DFT results

compound, symmetry, theory, remark, E_f [eV/atom]
NaLi2WF6, R-3, DFT (r2SCAN), "doubtful: a missing or small moment may come from starting with too little spin, or none", -2.6
Se2 Sr1 Te1, "P4mm, #99", DFT (PBEsol), -, -1.0